Computed values

LDA predicts that orthorhombic W3SeS in Cmcm (remark: doubtful: it includes the strain energy of another functional's geometry) has an energy of formation of -0.1 eV/atom.

HSE06 gives orthorhombic Ir3WO8 in Immm an energy of formation of -1.1 eV/atom.

PET-OMat-S (machine-learned potential) gives trigonal Ge3Sn4C5 in P3m1 an energy of formation of 0.8 eV/atom.

r2SCAN predicts that BaSrCrSnO6 in F-43m has an energy of formation of -2.5 eV/atom.

LDA predicts that CoNiAgCu in Pmm2 has an energy of formation of 0.3 eV/atom.

vdW-DF-cx predicts that rhombohedral Nb8CuNi3Al12 in R-3m (remark: doubtful: it includes the strain energy of another functional's geometry) has an energy of formation of -0.5 eV/atom.

r2SCAN predicts that orthorhombic Be2ZnS2Se in Cmc2_1 has an energy of formation of -1.1 eV/atom.

MACE-MPA-0 (machine-learned potential) predicts that tetragonal CuGe4Se3Te2 in I4mm has an energy of formation of -0.1 eV/atom.